First-principles data

When Sn on La's site in hexagonal La2O3 (space group P-3m1) (charge +1, on the O site with 4 La at 2.37 to 2.45 Å) is calculated with r2SCAN (remark: such values missed their lab check, which had only other elements), the initial-state La 3d binding-energy shift from the perfect crystal (mean over 3 atoms 2.6 Å from the defect's centre) is 0.08 eV, the initial-state La 3d binding-energy shift from the perfect crystal (one atom 4.2 Å from the defect's centre) is 0.04 eV, the initial-state La 3d binding-energy shift from the perfect crystal (mean over 2 atoms 4.3 Å from the defect's centre) is 0.29 eV and the initial-state La 3d binding-energy shift from the perfect crystal (one atom 5.4 Å from the defect's centre) is -0.13 eV.